{"compound": "GdTmAg₂Te₄", "space_group": "Cmm2, #35", "method": "r2SCAN+rVV10 shifted to the HSE06 gap", "refractive index for 589 nm light polarised parallel to the a-axis": 3.88, "b-axis refractive index at 589 nm": 3.89, "refractive index nc at 589 nm": 3.79}